Computed values

r2SCAN+U predicts that Cd1 Ge5 Mo2 O12 (space group No. 149) has a density of 5.21 g/cm³.

DFT (r2SCAN) predicts that Ca3LaAlAs4 (space group Cc) has a density of 4.11 g/cm³, an energy above competing phases of 42 meV/atom and a cohesive energy of 4.16 eV/atom.

DFT (r2SCAN) gives Zn3O2 (space group Cm) a density of 6.06 g/cm³, an energy above competing phases of 26 meV/atom, a cohesive energy of 3.30 eV/atom and a states at Fermi level of 0.06 per eV per atom.

r2SCAN+rVV10 predicts that tantalum trisulphide (space group No. 2) has a density of 6.06 g/cm³ and a cohesive energy of 5.28 eV/atom. In the lab, TaS3 (phase not stated) shows a density of 5.959 g/cm³ (x-ray).

r2SCAN+rVV10 predicts that silver(I) selenite (space group No. 14) (no spin) has a density of 6.75 g/cm³ and a cohesive energy of 3.52 eV/atom. In the lab, Ag2SeO3 (P21/c) shows a density of 5.93 g/cm³ (298 K).

DFT (r2SCAN) gives MgVMo3N6 (space group P-31m) a density of 6.65 g/cm³, an energy above competing phases of 18 meV/atom, a cohesive energy of 5.58 eV/atom and a states at Fermi level of 0.17 per eV per atom.

DFT (r2SCAN) gives Sr1 Te2 Zn1 (space group No. 14) a density of 4.94 g/cm³, an energy above competing phases of 119 meV/atom and a cohesive energy of 3.14 eV/atom.

r2SCAN+U gives Ni2 O6 W1 (space group No. 60) a density of 7.09 g/cm³, an energy above competing phases of 133 meV/atom and a states at Fermi level of 0.11 per eV per atom.

DFT (r2SCAN) predicts that Ta2MoC2 (space group R3m) has a density of 12.99 g/cm³, an energy above competing phases of 65 meV/atom, a cohesive energy of 7.85 eV/atom and a states at Fermi level of 0.49 per eV per atom.

DFT (r2SCAN) predicts that Cu2 Mg1 S5 Y2 (space group No. 14) has a density of 4.26 g/cm³, an energy above competing phases of 19 meV/atom and a cohesive energy of 4.85 eV/atom.

DFT (r2SCAN) gives Au1 Ru3 Sc1 (space group No. 13) a density of 11.52 g/cm³, an energy above competing phases of 62 meV/atom, a cohesive energy of 5.60 eV/atom and a states at Fermi level of 0.64 per eV per atom.

DFT (r2SCAN) predicts that Be2 Ge1 N2 O1 (space group No. 26) has a density of 4.29 g/cm³, an energy above competing phases of 41 meV/atom and a cohesive energy of 5.44 eV/atom.